optB88-vdW//rev-vdW-DF2 predicts that the decomposition of surface-bound MoO2Cl2 to surface-bound MoOCl2 and oxygen adatom on Mo(111) (remark: the same calculation in rev-vdW-DF2 missed its lab check; it probably has a faster way to split) has a barrier height from the adsorbed reactant to the transition state of 0.50 eV and a TS energy vs. gas-phase reactant of -5.55 eV.
HSE06 hybrid DFT predicts that As on In's site in zinc-blende InP (F-43m) has a (2+/1+) defect level above the top of the valence band of 0.60 eV, a (2+/1+) defect level below the bottom of the conduction band of 0.81 eV, a (1+/0) defect level above the top of the valence band of 0.90 eV and a (1+/0) defect level below the bottom of the conduction band of 0.51 eV.
PBE0-D3(BJ) gives gaseous BBr3(SMe2) a permanent dipole moment of 6.13 D, a HOMO energy, E_HOMO of -7.40 eV, a calculated HOMO-LUMO energy gap of 6.81 eV, a zero point energy of 221.0 kJ/mol, a S° at T = 298 K of 441 J/(mol K) and a harmonic frequency of the strongest IR band of 682 cm⁻¹.
r2SCAN meta-GGA gives Co incorporated on the Al sublattice in Al3N4Y (No. 8) (alloy with ordered site occupancy, 2a crystallographic site with 4 adjacent nitrogen atoms, 1.96 Å away on average) a μ_Co in the PAW sphere at defect charge state q = +1 of 2.85 μB, a μ_Co in the PAW sphere at defect charge state q = 0 of 2.74 μB, a μ_Co in the PAW sphere at defect charge state q = -1 of 2.48 μB and a μ_Co in the PAW sphere at defect charge state q = -2 of 1.98 μB.
r2SCAN-D4//PBE0-D3(BJ) predicts that the gas-phase reaction WF5 + SiH4 → WHF4 + SiH3F (remark: not checked against measurements) has an enthalpy change of the reaction at 298 K of -17.3 kJ/mol.
r2SCAN on HSE06 geometries predicts that the Al–vacancy pair in Si (silicon) (charge -2, spin 1/2, about C2h symmetry, nucleus: Si with 4 Si at 2.35 to 2.36 Å, 3.98 Å from the atom with the most spin, mean of 4 alike) has a local spin population from Voronoi analysis of 0.016 electrons.
r2SCAN meta-GGA predicts that Th at the coincidence interface of Ir(111) with bcc Ta(110) (substituting on the most compressed Ir site, one solute atom per 0.77 nm², matched at 6:5 surface cells, rotated by 19.5°, Ta strained by 0.8% and -1.3%) (remark: not checked against measurements; an idealized interface, with no sites tried inside the Ta) has a segregation energy relative to a substitutional site in bulk Ir (negative = favorable segregation) of -0.55 eV.
r2SCAN meta-GGA gives a Zn atom (bonded to 4 O; 2.28 Å from the defect) at an O vacancy (charge 0; the missing O was bonded to 2 In and 2 Zn; nearest metals Zn at 1.7 Å, In at 2.0 Å, Zn at 2.3 Å, In at 2.5 Å and In at 3.2 Å) in amorphous In-Ga-Zn oxide (In:Ga:Zn = 3:1:2) (remark: not checked against measurements; a learned potential made the glass; it may ionize in a larger cell; with the core hole its sign may differ) an initial-state zinc 1s core-electron binding energy minus its mean value in the film without defects of 0.62 eV and an initial-state ΔBE(Zn 1s) vs. the same atom without the defect of 0.47 eV.
r2SCAN+rVV10//rev-vdW-DF2 predicts that the reaction NH3* → NH2* + H* on Ru(0001) precovered with 1.3 dmbd per nm² (1.59 nm² cell, dmbd: 2,3-dimethylbutadiene) (remark: the same calculation in rev-vdW-DF2 missed its lab check on clean surfaces' barriers) has a barrier height from the adsorbed reactant to the transition state of 1.23 eV and a reverse Ea relative to isolated adsorbed products of 1.49 eV.
HSE06 ΔSCF on r2SCAN+rVV10 geometries gives a C atom (in C4H10N; bonded to N and 3 C) of reacted SiH2(NHtBu)2 (split into C4H12NSi (on Hf and O) and C4H10N (on Hf)) on clean monoclinic HfO2(-111) slab (coverage = 0.76/nm2) (remark: not checked against measurements; other products may be lower) a core-level C 1s binding-energy shift (relative to C bonded to N and 3 C in gaseous SiH2(NHtBu)2) of -0.50 eV.
LC-ωPBE-D3(BJ)/SMD//B3LYP-D4 predicts that the aqueous cleavage of the Si-O bond of Si(C2H5)(OH)2-OSiH3 (a cluster model of a low-k film or a silane's monolayer) by water (3 further explicit waters, in pure water, associative path) (remark: this method missed its lab check; the change with temperature is unreliable) has a log10 of the reaction rate per bond in 1/s from the Eyring equation for pure water at 80 °C of -5.2 and a log10 of the reaction rate per bond in 1/s from the Eyring equation for pure water at 160 °C of -3.7.
r2SCAN on r2SCAN+rVV10 geometries gives a surface Si atom (bonded to 2 Si and 3 Ti, and to O of the adsorbate; 0.1 Å below the adsorbate-free surface's top heavy atom) beside reacted H2O2 (split into OH (on Ti) and OH (on Si and Ti)) on clean C54-TiSi2(001) (coverage = 0.64/nm2) (remark: the thin slab distorts; the surface is metastable, as it has a lower form; other products may be lower) a ground-state q_Bader(Si) of 0.24 e and a Si Bader charge (core-hole state, incl. hole charge) of -0.27 e.
ωB97X-D3(BJ) gives gaseous La(iPr-fmd)⁺ (doublet, rearranged, cation of: (N,N'-diisopropylformamidinato)lanthanum) a ZPVE of 5.908 eV.
r2SCAN + a Boltzmann size-effect model predicts that CaCu5 (No. 191) ((11-20) single crystal, in-plane transport perpendicular to [0001], fully diffuse surface scattering (p = 0)) (remark: not checked against measurements; its bulk resistivity comes from a calculation that missed its lab check) has a square-wire resistivity at 295 K and 5 nm linewidth of 31.0 μΩ·cm, a square-wire resistivity at 295 K and 10 nm linewidth of 19.4 μΩ·cm and a square-wire resistivity at 295 K and 20 nm linewidth of 13.2 μΩ·cm.
scalar-relativistic r2SCAN predicts that an isolated pair of neutral Fe and Sn atoms (lowest electronic state found, classical scattering by the repulsive part of the potential, Fe striking Sn at rest, by laboratory energy) (remark: not checked against measurements) has a stopping cross section due to elastic nuclear collisions at 147 eV of 283 eV Å², a stopping cross section due to elastic nuclear collisions at 441 eV of 528 eV Å², a stopping cross section due to elastic nuclear collisions at 1470 eV of 933 eV Å² and a stopping cross section due to elastic nuclear collisions at 4411 eV of 1490 eV Å².
r2SCAN (VASP) predicts that In substituting for Al at an intrinsic stacking fault (ISF) on (111) in AlSb (aluminum antimonide) (No. 216) (defect charge of 0) (remark: not checked against measurements; no larger than its uncertainty) has a change in the fault energy per 1% of sites (of the Al sites, estimated for a dilute random solution) of 0.0 mJ/m².